Calculated properties

Within MACE-MPA-0 (machine-learned potential), LaCo2P (Cmmm) is found to have a lowest ω$_{opt}$(Γ) (< 0 if imaginary) of 87.02 cm^-1.